Crystal & Space group & System & Method & Formation energy per atom [eV/atom] & experimental value \\
\hline
Ba4PdAg & C2/c & - & r2SCAN+rVV10 & -0.2 & - \\
ytterbium manganese silicide YbMn₂Si₂ & I4/mmm & - & r2SCAN meta-GGA & -0.6 & - \\
Mn0.75Zn0.25Pd & P4/mmm & random alloy & r2SCAN meta-GGA & -0.5 & - \\
BiLiP₂S₆ & P1̄ & - & r2SCAN+rVV10 & -0.6 & - \\
Tl2Sn(BO3)2 & R-3m & - & r2SCAN+rVV10 & -1.9 & - \\
Al₀.₈₇₅Ti₀.₁₂₅N & P6₃mc & random substitutional alloy & r2SCAN meta-GGA & -1.6 & - \\
wurtz-kesterite Ag₂CdS₄Sn & - & - & r2SCAN+rVV10 & -0.4 & Ag2CdS4Sn (phase not stated): formation enthalpy -383.3 kJ/mol (298 K) \\
TaNbSe₃ & P2₁/m & random substitutional alloy & r2SCAN meta-GGA & -0.9 & - \\
CdSnAsP & I4̄2d & random substitutional alloy & r2SCAN+rVV10 & -0.2 & - \\
AgGa₀.₇₃₃Al₀.₂₆₇O₂ & R3̄m & random substitutional alloy & r2SCAN meta-GGA & -1.6 & - \\
barium platinum nitride Ba₄PtN & C2/m & - & r2SCAN+rVV10 & -0.6 & - \\
Ruddlesden-Popper Cu₂F₇K₃ & - & - & r2SCAN meta-GGA & -2.5 & - \\
Y₀.₆₆₇Sc₅.₃₃₃WO₁₂ & R3̄ & random substitutional alloy & r2SCAN meta-GGA & -3.6 & - \\
PbSe0.378S0.622 & Fm-3m & random alloy & r2SCAN+rVV10 & -0.7 & - \\
Ca₀.₈₉₂Mg₀.₁₀₈O & Fm3̄m & random substitutional alloy & r2SCAN meta-GGA & -3.2 & - \\
Li2RuSnN & P4/mmm & - & r2SCAN meta-GGA & -0.3 & - \\